Calculated properties

formula & symmetry & system & functional & E_vac − E_CBM [eV] \\
\hline
Mg2Ga2Se5 & P-3m1 & (0001) slab, Se-terminated, with Ga beneath, from the bulk band edges & r2SCAN+rVV10 & 4.4 \\